ωB97X-D3(BJ) gives the reactant complex of the gas-phase protolysis Pt(OH)Cl(CO)2 + H2O → Pt(OH)2(CO)2 + HCl (singlet) a platinum–chlorine distance for the bond that the reaction cleaves of 2.28 angstrom, a Mayer bond order for the platinum–chlorine bond that undergoes cleavage in the reaction of 0.80, a hydrogen–oxygen distance for the bond that the reaction cleaves of 0.98 angstrom, a Mayer bond order for the hydrogen–oxygen bond that undergoes cleavage in the reaction of 0.96, a distance between the Pt and O atoms that become bonded in the reaction of 3.36 angstrom and a Pt–O Mayer BO (bond made in the reaction) of 0.02.

ωB97X-D3(BJ) gives the reactant adduct in the vapor-phase protolysis step PtCl2(CO)2 + H2O2 → Pt(OOH)Cl(CO)2 + HCl (singlet spin state) a platinum–chlorine distance for the bond that the reaction cleaves of 2.30 angstrom, a Mayer bond order for the platinum–chlorine bond that undergoes cleavage in the reaction of 0.74, a hydrogen–oxygen distance for the bond that the reaction cleaves of 0.98 angstrom, a Mayer bond order for the hydrogen–oxygen bond that undergoes cleavage in the reaction of 0.94, a distance between the Pt and O atoms that become bonded in the reaction of 3.22 angstrom and a Pt–O Mayer BO (bond made in the reaction) of 0.04.

ωB97X-D3(BJ) gives the gas-phase ligand exchange Pt(CH3)2(cod) + BCl3 → Pt(CH3)(cod)Cl + BCl2CH3 (cod: 1,5-cyclooctadiene) a new Pt–Cl bond length in the first product of 2.31 angstrom, a Mayer bond order of the new Pt-Cl bond in the first product of 0.78, a Pt Hirshfeld charge (first product) of 0.39 e, a d(B–C) of the new bond in the second product of 1.56 angstrom, a Mayer bond order (MBO) of the newly formed B–C bond in the second product of 1.21 and a charge on the boron centre in the second product by Hirshfeld partitioning of 0.18 e.